Compound	Symmetry	Theory	Result
tetragonal Rh2InGa	P4/mmm, tetragonal	r²SCAN	unscreened Drude plasma energy 5.41 eV; smallest principal Drude plasma energy ħω_p 5.06 eV; lowest plasmon energy 17.62 eV; solar absorptance αs (opaque) 45 %; luminous transmittance of a 10 nm thick film 30 %; hyperbolic bandwidth 0.00 eV
tetragonal Y2ScAgC	P4/mmm, tetragonal	r²SCAN	unscreened Drude plasma energy 2.77 eV; smallest principal Drude plasma energy ħω_p 2.42 eV; lowest plasmon energy 12.52 eV; solar absorptance αs (opaque) 54 %; luminous transmittance of a 10 nm thick film 35 %; hyperbolic bandwidth 0.00 eV
SrMg3Si3	Cmcm	r²SCAN	unscreened Drude plasma energy 2.45 eV; smallest principal Drude plasma energy ħω_p 0.80 eV; lowest plasmon energy 13.30 eV; solar absorptance αs (opaque) 57 %; luminous transmittance of a 10 nm thick film 30 %; hyperbolic bandwidth 0.17 eV
Sc2AsSe	P4/mmm	r²SCAN	unscreened Drude plasma energy 4.67 eV; lowest plasmon energy 18.15 eV; solar absorptance αs (opaque) 58 %; luminous transmittance of a 10 nm thick film 51 %; hyperbolic bandwidth 0.00 eV; average imaginary part of the interband relative permittivity (800–2500 nm) 3.7
hexagonal ZrMn6Ge6	P6/mmm, hexagonal	r²SCAN	unscreened Drude plasma energy 1.63 eV; smallest principal Drude plasma energy ħω_p 1.47 eV; lowest plasmon energy 19.16 eV; solar absorptance αs (opaque) 45 %; luminous transmittance of a 10 nm thick film 23 %; hyperbolic bandwidth 0.00 eV
hexagonal Hf3NiZn2Al3	P-62m, hexagonal	r²SCAN	unscreened Drude plasma energy 3.09 eV; smallest principal Drude plasma energy ħω_p 3.01 eV; lowest plasmon energy 16.16 eV; solar absorptance αs (opaque) 45 %; luminous transmittance of a 10 nm thick film 19 %; hyperbolic bandwidth 0.00 eV
orthorhombic V3Mn2Al3	Immm, orthorhombic	r²SCAN	unscreened Drude plasma energy 3.46 eV; smallest principal Drude plasma energy ħω_p 2.04 eV; lowest plasmon energy 17.81 eV; solar absorptance αs (opaque) 46 %; luminous transmittance of a 10 nm thick film 21 %; hyperbolic bandwidth 0.00 eV
tetragonal ScNbRu2	P4/mmm, tetragonal	r²SCAN	unscreened Drude plasma energy 4.00 eV; smallest principal Drude plasma energy ħω_p 3.48 eV; lowest plasmon energy 11.57 eV; solar absorptance αs (opaque) 44 %; luminous transmittance of a 10 nm thick film 13 %; hyperbolic bandwidth 0.00 eV
orthorhombic Sr2PdGe	Amm2, orthorhombic	r²SCAN	unscreened Drude plasma energy 2.84 eV; smallest principal Drude plasma energy ħω_p 1.50 eV; lowest plasmon energy 6.92 eV; solar absorptance αs (opaque) 54 %; luminous transmittance of a 10 nm thick film 44 %; hyperbolic bandwidth 0.33 eV
monoclinic Ti3Ga7	C2/m, monoclinic	r²SCAN	unscreened Drude plasma energy 3.77 eV; smallest principal Drude plasma energy ħω_p 3.46 eV; lowest plasmon energy 15.27 eV; solar absorptance αs (opaque) 43 %; luminous transmittance of a 10 nm thick film 19 %; hyperbolic bandwidth 0.00 eV
cubic MnAgZn2	Fm-3m, cubic	r²SCAN	unscreened Drude plasma energy 7.43 eV; lowest plasmon energy 12.28 eV; LSPR quality factor −ε′/ε″ (λ = 633 nm) 1.3; solar absorptance αs (opaque) 32 %; luminous transmittance of a 10 nm thick film 51 %; average imaginary part of the interband relative permittivity (800–2500 nm) 12
Nb4SiB	P4/mcc	r²SCAN	unscreened Drude plasma energy 3.62 eV; smallest principal Drude plasma energy ħω_p 3.16 eV; lowest plasmon energy 20.81 eV; solar absorptance αs (opaque) 41 %; luminous transmittance of a 10 nm thick film 17 %; hyperbolic bandwidth 0.00 eV